a-SiO2 slab with 4.1 surface OH per nm², reaction O-H* + MoCl5 → O-MoCl4* + HCl at a full inhibitor layer of (3-aminopropyl)triethoxysilane (bound by APTES + H* → SiC7H18NO2* + C2H6O; 1.4 per nm²), surface cell area 1.45 nm², p = 10 Pa | transition-state theory on HSE06-D3(BJ)//r2SCAN+rVV10 (remark: not checked against measurements; an unconfirmed saddle; one patch of a glass that a learned potential made; the separated products may be too high; the slab has a lower form; with estimated vibrations) | log10 of the net rate per site in s⁻¹, ignoring competing reactions (250 °C) -2.2 | log10 of the net rate per site in s⁻¹, ignoring competing reactions (400 °C) -2.0 | log10 of the net rate per site in s⁻¹, ignoring competing reactions (550 °C) -1.9
bare W(110) surface, reaction W-[C2H6Si]* + HfCl4 → W-HfCl3* + [C2H6Si]Cl* at a full inhibitor layer of dichlorodimethylsilane (bound by SiMe2Cl2 → SiC2H6* + 2 Cl*; 2.0 per nm²), surface cell area 1.48 nm², p = 10 Pa | transition-state theory on optB88-vdW//r2SCAN+rVV10 (remark: not checked against measurements; from a constrained structure, not a true saddle; the product can fall back, so it assumes a further step that takes 1 s; with estimated vibrations) | log10 of the net rate per site in s⁻¹, ignoring competing reactions (150 °C) -25.1 | log10 of the net rate per site in s⁻¹, ignoring competing reactions (250 °C) -23.0 | log10 of the net rate per site in s⁻¹, ignoring competing reactions (350 °C) -21.5
bare Cu(111), reaction Hf(NMe2)4 → C8H23HfN4* + H* (by C-H scission; Hf(NMe2)4 = tetrakis(dimethylamido)hafnium) at a full inhibitor layer of pyridine (bound by pyridine → C5H4N* + ½ H2; 4.7 per nm²), less one molecule per cell,, 1.48 nm² cell, gas at 10 Pa | transition-state theory on r2SCAN+rVV10 (remark: not checked against measurements; a product has no bond to the surface, and might desorb; assumes that the H is carried off; from a constrained structure, not a true saddle; with estimated vibrations) | log10 of the net rate per site in s⁻¹, ignoring competing reactions (150 °C) -11.1 | log10 of the net rate per site in s⁻¹, ignoring competing reactions (250 °C) -10.0 | log10 of the net rate per site in s⁻¹, ignoring competing reactions (350 °C) -9.3
pristine TiN(100), reaction CHO2* → CHO* + O* at a full inhibitor layer of HCOOH (bound by HCOOH → CHO2* + ½ H2; 5.6 per nm²), surface cell area 1.78 nm² | transition-state theory on optB88-vdW//r2SCAN+rVV10 (remark: r2SCAN+rVV10 missed its lab check on layers' densities and losses; the product can fall back, so it assumes a further step that takes 1 s; the products may lie far above their lowest places; with estimated vibrations) | log10 of the net rate per site in s⁻¹, ignoring competing reactions (150 °C) -25.4 | log10 of the net rate per site in s⁻¹, ignoring competing reactions (250 °C) -20.6 | log10 of the net rate per site in s⁻¹, ignoring competing reactions (350 °C) -17.3 | log10 of the net rate per site in s⁻¹, ignoring competing reactions (450 °C) -15.0